Computed values

Compound, Symmetry, System, Method, Remark, Result
Li4Mg2AuGa, R3m, "(11-20) slab, 11.5 Å thick film", WC, doubtful: it includes the strain energy of another functional's geometry, γ_surf 0.9 J m-2
ZrVTeS7, P1, -, PBEsol, -, density of states N(E) averaged over approximately E_F ± 0.4 eV 0.325 states/eV per atom; ZrVTe8–ZrVS8 mixing energy (P422 endmembers as reference) 12.32 meV per atom
Si3H, -, "neutral vacant silicon site (site 3 of 3) in a sheet, calculated in a cell of 32 atoms", r2SCAN, -, WF 4.7 eV
ordered In0.5Ga0.5Sb0.5As0.5, R3m, "(11-20) slab, 4.4 Å thick film", MACE-MPA-0 (machine-learned potential), -, γ_surf 0.3 J m-2
BaSrTiSnO6, Pmm2, -, LDA, -, heat of formation -3.0 eV per atom
In3NPAs, P3m1, -, r2SCAN+D3(BJ), doubtful: it includes the strain energy of another functional's geometry, heat of formation -0.1 eV per atom
PdCo2, P6_3/mmc, "(10-10) slab, 7.2 Å thick film", MEAM (force field), -, γ_surf 2.0 J m-2
ordered InSb0.5As0.5, P-4m2, -, PET-MAD-S 1.6 (machine-learned potential), -, maximum phonon frequency at Γ (simulation cell) 198.4 cm^-1; InAs–InSb mixing energy (F-43m endmembers as reference) 24.91 meV per atom
ordered AlP0.4As0.6, I-4m2, "tin-on-aluminum substitution (next to 4 As), 1 in every 15 substituted", AM05, -, calculated largest E_g near the Fermi energy 1.388 eV; calculated highest occupied to lowest unoccupied eigenvalue gap 0.000 eV
Al4P3N, -, two-dimensional structure, SevenNet-0 (machine-learned potential), doubtful: the cell and its end members may not have kept one structure, mixing enthalpy ΔH_mix with respect to AlN and AlP in the same 2D structure 102.9 meV per atom
CuPd5P2As2, Fmm2, -, LDA, doubtful: it includes the strain energy of another functional's geometry, heat of formation -0.2 eV per atom
IrCo3, P-6m2, "neutral vacant cobalt site (next to 12 Co), calculated in a cell of 36 atoms", r2SCAN, -, density of states N(E) averaged over approximately E_F ± 0.4 eV 0.866 states/eV per atom; spin polarisation near the Fermi level -42.66 %; total spin moment m_s of the cell 52.57 μB; largest local magnetic moment (spin contribution) 2.051 μB